Simulation summary

## monoclinic AsNO (space group Cc)
DD-r2SCANH results
calculated min. direct gap: 5.963 eV

## triclinic C22H12Te4 (space group P-1)
SG4 results
calculated min. direct gap: 0.905 eV

## triclinic C20H14F4O4 (space group P-1)
DFT (LDA) results
calculated min. direct gap: 2.348 eV

## rock salt scandium(III) nitride, +0.75% biaxial strain in the (110) plane
HSE12 results
calculated min. direct gap: 2.327 eV
elastic strain energy: 1.920 meV per atom
average in-plane stress (tensile positive): 3.799 GPa
expt.: unstrained ScN (rock-salt, Fm-3m): smallest direct gap = 2.1 eV

## tetragonal Cs2HfClBr5 (space group I4mm)
B3LYP results
calculated min. direct gap: 4.823 eV

## rhombohedral InGa2Al3Sb6 (space group R3)
MS1 results
calculated min. direct gap: 0.435 eV

## monoclinic ordered MoTe1.25S0.75 (space group Cm), +1.5% shear strain between [001] and [010]
rVV10 results
calculated min. direct gap: 0.937 eV

## rhombohedral ordered Cd0.25Hg0.75Te (space group R3m)
hybrid DFT (HSE06) results
calculated min. direct gap: 0.182 eV

## Cu3AgZn2Si2Se8 (space group C2)
M08-SO results
calculated min. direct gap: 3.630 eV

## tetragonal BaCu2S2
GW (G0W0@PBE) results
calculated min. direct gap: 0.805 eV
expt.: BaCu2S2 (α, Pnma): band gap = 2.3 eV

## orthorhombic iodine azide (N3I) (space group Cmc21), at 4 GPa
HSE06+D3 results
calculated min. direct gap: 2.579 eV
hole conductivity effective mass (directional harmonic mean): 3.510 m_e

## C30H18 (space group C2/c), at 2 GPa
HSE06+D3 results
calculated min. direct gap: 1.630 eV

## LiF2H (space group R-3m), +1.5% biaxial strain in the (11-20) plane
rSCAN results
calculated min. direct gap: 9.188 eV

## BiAsS4 (space group I-4)
DFT (PBEsol) results
calculated min. direct gap: 0.985 eV

## rhombohedral Sr2PI (space group R-3m), on the lattice of Sr2AsI
DFT (r2SCAN) results
calculated min. direct gap: 2.126 eV

## tetragonal hafnium(IV) silicate (HfSiO4) (space group I41/amd), +1% uniaxial strain along [001]
DD-PBE0 results
calculated min. direct gap: 8.435 eV